At the r2SCAN level, Ru on Mo's site in Mo (Im-3m) (108-site supercell) shows a magnetic moment of Ru of 0.00 μB.